Within transition-state theory on r2SCAN+rVV10, the reaction [C5H7O2]* + Mo(C6H6)2 → [C5H7O2]Mo(C6H6)* + C6H6 at a full inhibitor layer of acetylacetone (enol) (bound by Hacac → C5H7O2* + ½ H2; 3.4 per nm²), less one molecule per cell, on clean (100)-oriented TiN surface (in-plane cell area 1.78 nm², pressure of the gas 10 Pa) (remark: not checked against measurements; a structure isn't fully relaxed; the top may be a constrained point on the way into the layer; with estimated vibrations) is found to have a log10 of the reactive sticking coefficient at 250 °C of -12.0.